Computed values

| Crystal | Space group | System | Method | Remark | Result |
|---|---|---|---|---|---|
| HfO2 in the polar orthorhombic Pca2_1 phase | - | (001) epitaxial film, +1% biaxial strain, polarization reversal of 32 formula units along the lowest path found without constraints | r²SCAN+rVV10 | not checked against measurements | switching barrier 40.4 meV per formula unit |
| O⁺ fragment ion production via e⁻ + TiO(OH) → Ti(OH) + O⁺ + 2e⁻ in the gas phase | - | - | ωB97M-V//ωB97X-D3(BJ) | not checked against measurements; a ground state's spin is unsure | thermochemical threshold energy at 0 K 20.61 eV |
| HfZrO4 (HZO) | Pc | Zr vacancy (V_Zr), total magnetic moment 0 μB for q = -2 and 1 μB for q = -3, metastable configuration at q = -3 | DD-r²SCAN | a lower electronic state was found; one charge is never the lowest (negative U); such values missed their lab check | relaxation energy (charge -2, from the geometry of charge -3) 2.90 eV |
| a-SiO2 with a surface OH coverage of 4.1 per nm² | - | reaction O-H* + Ru(EtCp)(NC4H4) → O-Ru(EtCp)* + pyrrole (Ru(EtCp)(NC4H4) = (ethylcyclopentadienyl)(pyrrolyl)ruthenium) at a full inhibitor layer of bis(dimethylamino)dimethylsilane (bound by SiMe2(NMe2)2 + H* → SiC4H12N* + C2H7N; 2.1 per nm²), less one molecule per cell,, supercell area of 1.45 nm² | ωB97M-V//r²SCAN+rVV10 | not checked against measurements; one patch of a glass that a learned potential made; the reference layer relaxed to a lower form; the slab has a lower form | reaction energy (from the separated reactants to the adsorbed products) 0.04 eV; reaction energy (from the separated reactants to the separated products) 1.19 eV |
| Ru(cyclo[C(CHCH3)CHCHCHCH])(dmpd) adsorbed on Ru(0001) | - | dmpd: 2,4-dimethylpentadienyl | rev-vdW-DF2 | this method missed its lab check | formation energy (against Ru(s), CH4(g) and H2(g)) 10.48 eV |
| the reaction Ir(CH2CHCH2)2* → Ir(CH2CHCH2)* + CH2CHCH2* on Ir(111) | - | - | rev-vdW-DF2 | the saddle is mainly another motion than the bond's breaking | Ir-C distance in the transition state (breaking bond) 2.11 Å; magnitude of the transition state's imaginary frequency (rigid slab) 129 cm-1; net Bader charge on the adsorbate in the transition state -0.10 e; zero-point correction to the forward barrier -0.08 eV |
| bare monoclinic ZrO2(-111) | - | surface O atom (bonded to 2 Zr, and to Si of the adsorbate; 0.1 Å above the adsorbate-free surface's top heavy atom) beside reacted SiHCl3 (split into Cl2HSi (on O and Zr) and Cl (on Zr)), coverage 0.75 per nm² | r²SCAN+rVV10 | other products may be lower | shortest bond length O-Zr 2.20 Å; longest bond length O-Zr 2.29 Å; bond length O-Si (to the adsorbate) 1.60 Å |
| amorphous InGaZnO4 generated with a cooling rate of 3 K/ps | - | O atom (bonded to 3 Ga; 3.68 Å from the defect) at interstitial H (charge +1; as a hydroxyl; nearest metals In at 2.5 Å, In at 2.7 Å, In at 2.7 Å, Zn at 2.7 Å and Ga at 2.7 Å) | r²SCAN | such values missed their lab check; a learned potential made the glass | quadrupole coupling C_Q of ¹⁷O 6.36 MHz; field-gradient asymmetry η 0.17 |
| gas-phase dissociative ionization e⁻ + tBuNHNH2 → (CH3)2CNHNH2⁺ + CH3 + 2 e⁻ | - | parent molecule: tert-butylhydrazine | B2GP-PLYP-D3(BJ)//ωB97X-D3(BJ) | this method's mean absolute error is over its lab check's limit | thermochemical threshold energy at 0 K 8.40 eV |
| bare (0001)-oriented α-Al2O3 substrate | - | ordered monolayer of the carboxylic acid C11H5F17O2 (R-COOH → RCOO* + H*, R = 1H,1H,2H,2H-perfluorodecyl, H* on a surface anion), Γ = 2.04 molecules nm⁻², 2/cell | optB88-vdW on rev-vdW-DF2 geometries | not checked against measurements; a surface atom has sunk, which raises the work function, and another form may be as low | reaction energy per molecule (from the uncoated surface and the gas, negative if favourable) -3.71 eV |
| elementary step CH3C(O)NCH2* + O* → CH3C(O)NCH* + OH* on Cu(111) | - | - | rev-vdW-DF2 | not checked against measurements | reaction energy (each species adsorbed separately) 0.20 eV |
| tetragonal BaTiO3(001) thin film (space group P4mm) with palladium (001) top and bottom electrodes shorted together | - | 17 cation planes thick, ending in TiO2, fcc Pd strained to fit the film, abrupt single-domain model, planes counted from the interface that the polarization points away from | r²SCAN+rVV10 | not checked against measurements | out-of-plane polar cation-anion offset in cation plane 1 0.07 Å; out-of-plane polar cation-anion offset in cation plane 2 0.07 Å; out-of-plane polar cation-anion offset in cation plane 3 0.11 Å; out-of-plane polar cation-anion offset in cation plane 4 0.08 Å; out-of-plane polar cation-anion offset in cation plane 5 0.11 Å; out-of-plane polar cation-anion offset in cation plane 6 0.08 Å |